{"compound": "Ru(cymene)(chd) adsorbed on Ru(0001) precovered with 5.7 NH per nm²", "system": "1.59 nm² cell, chd: 1,3-cyclohexadiene, cymene: p-cymene", "method": "RPBE//rev-vdW-DF2", "remark": "the same calculation in rev-vdW-DF2 missed its lab check on clean surfaces; it binds differently on the clean surface", "change in adsorption energy from the clean surface (positive if weaker) [eV]": -0.61}
{"compound": "MoO2Cl2 adsorbed on Mo(110) precovered with 14.3 Zn per nm²", "system": "1.12 nm² cell", "method": "optB88-vdW//rev-vdW-DF2", "remark": "the same calculation in rev-vdW-DF2 missed its lab check on clean surfaces; it may split as it lands", "change in adsorption energy from the clean surface (positive if weaker) [eV]": 3.55}
{"compound": "Al(CH3)2 adsorbed on Al/Ni-terminated NiAl(110) precovered with 2.4 (Cp) per nm²", "system": "1.64 nm² cell", "method": "optB88-vdW//rev-vdW-DF2", "remark": "the same calculation in rev-vdW-DF2 missed its lab check on clean surfaces; the search may have missed a lower arrangement of the layer; the clean surface's cell may differ in width", "change in adsorption energy from the clean surface (positive if weaker) [eV]": 0.04}
{"compound": "CH3OH adsorbed on Rh(111) with a precoverage of 3.0 CH2CHCH2 nm⁻²", "system": "1.01 nm² cell", "method": "RPBE//rev-vdW-DF2", "remark": "the same calculation in rev-vdW-DF2 missed its lab check on clean surfaces; it binds differently on the clean surface", "change in adsorption energy from the clean surface (positive if weaker) [eV]": 0.25}
{"compound": "Ir(EtCp)(cod) adsorbed on Ir(111) precovered with 3.7 NH per nm²", "system": "1.61 nm² cell, cod: 1,5-cyclooctadiene", "method": "r²SCAN+rVV10//rev-vdW-DF2", "remark": "the same calculation in rev-vdW-DF2 missed its lab check on clean surfaces; the search may have missed a lower arrangement of the layer; it binds differently on the clean surface", "change in adsorption energy from the clean surface (positive if weaker) [eV]": 0.26}